Simulation summary

When the etch step (*N)SiF3 + H2(g) → *NH + SiHF3(g) (H2 breaking the last Si-N back bond; once the site has reacted with 2 HF; the site also has a dative bond) on β-Si3N4(0001) surface with 6.0 NH2 groups and 6.0 NH groups per nm² (1.50 nm² cell) is calculated with HSE06-D3(BJ)//r2SCAN+rVV10 with a CCSD(T) cluster correction (remark: r2SCAN+rVV10 missed its lab check on barriers; the reference surface relaxed to a lower form), the intrinsic activation barrier (referenced to the adsorbed reactants) is 2.10 eV, the transition state energy ETS referenced to the free reactants is 2.02 eV and the energy barrier for the back reaction from the adsorbed product complex is 1.85 eV.
We ran RPA@PBEsol//r2SCAN+rVV10 on atomic H adsorbed on bare C54-TiSi2(001) (coverage 0.64 per nm²) (remark: not checked against measurements; the thin slab distorts; the surface is metastable, as it has a lower form) and found that its electronic adsorption energy ΔE_ads, exothermic negative is -2.49 eV.
When CH3C(CH2)OH/Mo(110) is calculated with optB88-vdW//rev-vdW-DF2 (remark: the same calculation in rev-vdW-DF2 missed its lab check), the adsorbate binding energy (negative = attractive) is -1.82 eV and the ΔE_form with CH4, H2O and H2 gases as the energy reference is 1.49 eV.
When the N_C–As_Si center in 4H-carborundum (space group P63mc, no. 186) (4H polytype, charge 0, Cs symmetry, atom: the defect's N, with 3 Si as neighbours) is calculated with PBEsol at r2SCAN's lattice, the highest single-atom vibrational wavenumber with all other atoms frozen is 776 cm⁻¹.
When an H atom (neighbours Zn at 1.70 Å (which has 4 O), Zn at 1.70 Å (4 O); nearest O at 2.38 and 2.62 Å) at interstitial H (charge 0; as H on metal; nearest metals Zn at 1.7 Å, Zn at 1.7 Å, Zn at 2.6 Å, Zn at 3.3 Å and Ga at 3.4 Å) in amorphous phase of In-Ga-Zn-O with 1:3:6 cation stoichiometry is calculated with DFT (r2SCAN) (remark: a learned potential made the glass; the structure isn't a minimum in HSE06; this form is never the stable one in HSE06), the s-like net spin within the atom's PAW radius is 0.078 electrons.
We ran hybrid DFT (HSE06) on wurtzite AlN co-doped with In (8.33% of cation sites) and Lu (8.33% of cation sites) (stress-free, one quasi-random Al40In4Lu4N48 cell, single domain) (remark: not checked against measurements) and found that its elastic stiffness C11 is 348 GPa, its elastic stiffness C12 is 138 GPa, its elastic stiffness C13 is 113 GPa, its elastic stiffness C33 is 326 GPa and its elastic stiffness C44 is 104 GPa.
We ran r2SCAN+rVV10//rev-vdW-DF2 on the surface reaction CH3CH_ads → CH3C_ads + H_ads on single-crystal Ir(111) (remark: not checked against measurements) and found that its energy of reaction with all species adsorbed separately is -1.06 eV.
When an O atom (neighbours Ga at 1.97 Å (which has 5 O), In at 2.06 Å (5 O), Ga at 2.17 Å (5 O), In at 2.22 Å (6 O)) in glassy InGaZnO4 (defect-free, quenched sample 8, 1 eV broadening, energy scale calibrated to ZnO's measured peak) is calculated with LAK with a full core hole on r2SCAN geometries (remark: such values missed their lab check; a learned potential made the glass), the photon energy at which the O K-edge absorption cross section first reaches 0.25 Mb is 532.07 eV, the intensity-weighted mean energy of the O K-edge absorption (528–548 eV) is 538.69 eV, the oxygen K-edge absorption peak energy (1st of 3 peaks) is 534.3 eV, the hν at the 2nd of 3 O K-edge absorption maxima is 537.2 eV and the energy position of peak 3 of 3 in the O K-edge absorption spectrum is 541.9 eV.